Computed values

Crystal	Case	Theory	Remark	Result
wurtzite-phase GaN (0001) layer between two grounded O-terminated RuO2 (101) contacts	8 cation planes thick, rutile RuO2 strained to fit the film, single domain, at the interface that the polarization points away from	r²SCAN+rVV10	not checked against measurements; the electrode is strained by up to 5.2%; an electrode reconstructed; an interface reacted	number of contacts from film N to electrode Ru, normalized by interface area 12.8 per nm²; shortest N(film)–Ru(electrode) distance 1.72 angstrom; average contact length d_avg from nitrogen in the film to ruthenium in the electrode 2.07 angstrom; number of contacts from film Ga to electrode O, normalized by interface area 11.4 per nm²; shortest Ga(film)–O(electrode) distance 1.85 angstrom; average contact length d_avg from gallium in the film to oxygen in the electrode 1.93 angstrom
shorted capacitor of wurtzite Al0.67Sc0.33N (0001) on Ti-ended TiN(111) and under Ru(0001)	8 cation planes thick, ordered alloy with zigzag chains of the rarer cation, rock-salt TiN and hcp Ru strained to fit the film, abrupt single-domain model, polarized away from the top interface, at the interface that the polarization points away from	r²SCAN+rVV10	not checked against measurements; the bottom electrode is strained by up to 5.6%	number of contacts from film N to electrode Ru, normalized by interface area 14.5 per nm²; shortest N(film)–Ru(electrode) distance 2.08 angstrom; average contact length d_avg from nitrogen in the film to ruthenium in the electrode 2.21 angstrom; number of contacts from film Sc to electrode Ru, normalized by interface area 14.5 per nm²; shortest Sc(film)–Ru(electrode) distance 2.68 angstrom; average contact length d_avg from scandium in the film to ruthenium in the electrode 3.21 angstrom